First-principles data

Compound & Symmetry & Functional & Remark & E_form [eV per atom] \\
\hline
AgCu5 & Amm2 & DFT-HSE06 & doubtful: it includes the strain energy of another functional's geometry & 0.1 \\